fluorine as an impurity at the asymmetrical 52.2° (3 -4 0)//(2 -11 10) boundary (Σ = 75) in b.c.c. molybdenum, lowest arrangement found, 1.34 solute atoms per nm² / PBEsol (remark: not checked against measurements) / average segregation energy per solute atom (reference: most stable site in bulk Mo, negative if bound): -3.06 eV